1. the gas-phase silylation MoHCp(CO)3 + SiH4 → MoH(SiH3)(CO)3 + CpH: transition-state theory with Eckart tunneling on r2SCAN-D4//ωB97X-D3(BJ) (remark: not checked against measurements; a lower saddle may exist) log10 of the rate constant in cm³ molecule⁻¹ s⁻¹ (100 °C, high-pressure limit) -42.1, log10 of the rate constant in cm³ molecule⁻¹ s⁻¹ (200 °C, high-pressure limit) -35.6, log10 of the rate constant in cm³ molecule⁻¹ s⁻¹ (300 °C, high-pressure limit) -31.6, log10 of the rate constant in cm³ molecule⁻¹ s⁻¹ (400 °C, high-pressure limit) -28.7
2. the gas-phase ligand exchange TaI5 + BCl3 → TaClI4 + BCl2I: transition-state theory with Eckart tunneling on PBE0-D3(BJ)//ωB97X-D3(BJ) (remark: not checked against measurements) log10 of the rate constant in cm³ molecule⁻¹ s⁻¹ (100 °C, high-pressure limit) -16.8, log10 of the rate constant in cm³ molecule⁻¹ s⁻¹ (200 °C, high-pressure limit) -16.4, log10 of the rate constant in cm³ molecule⁻¹ s⁻¹ (300 °C, high-pressure limit) -16.1, log10 of the rate constant in cm³ molecule⁻¹ s⁻¹ (400 °C, high-pressure limit) -15.9
3. the gas-phase protolysis RhCp(CO)2 + PH3 → Rh(PH2)(CO)2 + CpH: transition-state theory with Eckart tunneling on PW6B95-D3(BJ)//ωB97X-D3(BJ) (remark: the same calculation in ωB97M-V missed its lab check on rates) log10 of the rate constant in cm³ molecule⁻¹ s⁻¹ (100 °C, high-pressure limit) -28.2, log10 of the rate constant in cm³ molecule⁻¹ s⁻¹ (200 °C, high-pressure limit) -25.1, log10 of the rate constant in cm³ molecule⁻¹ s⁻¹ (300 °C, high-pressure limit) -23.1, log10 of the rate constant in cm³ molecule⁻¹ s⁻¹ (400 °C, high-pressure limit) -21.7
4. homogeneous gas-phase protolytic reaction between W(OH)3Cl3 and H2O producing W(OH)4Cl2 and HCl: transition-state theory with Eckart tunneling on r2SCAN-D4//ωB97X-D3(BJ) (remark: the same calculation in ωB97M-V missed its lab check on rates; a lower saddle may exist) log10 of the rate constant in cm³ molecule⁻¹ s⁻¹ (100 °C, high-pressure limit) -20.4, log10 of the rate constant in cm³ molecule⁻¹ s⁻¹ (200 °C, high-pressure limit) -19.1, log10 of the rate constant in cm³ molecule⁻¹ s⁻¹ (300 °C, high-pressure limit) -18.3, log10 of the rate constant in cm³ molecule⁻¹ s⁻¹ (400 °C, high-pressure limit) -17.6